Simulation summary

crystal; system; method; remark; net Bader charge on the adsorbate [e]; vacuum level shift on adsorption [eV]
RuCp2 adsorbed on fluorinated wurtzite ZnO(0001), with 5.6 bridging F per nm²; not dissociated, surface concentration 0.92E14 cm-2; r2SCAN+rVV10; "the slab has an unscreened polarization field; a bond of the surface opens"; 0.13; -1.22